First-principles data

alpha-Al2O3 (R-3c), Sn on Al's site, charge +1, atom: Al with 6 O at 1.83 to 2.04 Å, 2.8 Å from the defect / HSE06 ΔSCF on r2SCAN geometries (remark: such values missed their lab check, which had only other elements) / change in aluminum 2p binding energy from its perfect-crystal value 0.62 eV
wurtzite AlN (P63mc), vanadium (V, which isn't a vacancy) on Al's site, charge +2, atom: Al with 4 N at 1.87 to 1.98 Å, 3.1 Å from the defect / PBEsol ΔSCF on r2SCAN geometries (remark: such values missed their lab check, which had only other elements) / change in aluminum 2p binding energy from its perfect-crystal value 1.11 eV